DFT results

According to r2SCAN meta-GGA, Sr2Pt7AlP3 [I-4m2, tetragonal] has a shear elastic modulus of 50.4 GPa, a Young's modulus of elasticity of 137 GPa, a Poisson's ratio σ of 0.36, a density of 12.2 g/cc, a B of 157 GPa and an A^U of 0.95.
According to r2SCAN meta-GGA, ScInS2 [R3m] has an In NQCC (absolute value) of 62.1 MHz and an In NQR frequency ν_NQR (highest line) of 10.4 MHz.
According to r2SCAN meta-GGA, Hf2Rh2Al [Immm, orthorhombic] has a DOS(EF) of 0.69 per eV per atom.
At the HSE06 hybrid DFT level, Y7PtS5 [Cmcm, orthorhombic] shows a theoretical electronic band gap Eg with SOC included of 0.00 eV.
According to r2SCAN meta-GGA, SrCuGaF6 [C2, monoclinic] has a C46 of 10.1 GPa.
At the r2SCAN meta-GGA level, SrNi4Ge4 [I4/m, tetragonal] shows a volume-normalized absorption cross section of a small nanosphere in water (400–700 nm) of 15 μm²/μm³ and a volume-normalized absorption cross section of a small nanosphere in water (700–1350 nm) of 2.7 μm²/μm³.
According to r2SCAN meta-GGA, Fe4Pt5Al [P4/mmm, tetragonal] has a principal component of the electric field gradient at the aluminum site of -0.87 ×10²¹ V/m², an EFG asymmetry (Al) of 0.00, an Al NQCC (absolute value) of 3.09 MHz and an Al NQR frequency ν_NQR (highest line) of 0.927 MHz.
At the r2SCAN+rVV10 level, Rb2TlHgCl5 [Cmcm] shows a DOS-weighted average of E − E_VBM over occupied Hg 5d states of -5.88 eV, a Cl 3p PDOS per atom integrated over occupied states of 5.6 and a DOS-weighted average of E − E_VBM over occupied Cl 3p states of -2.19 eV.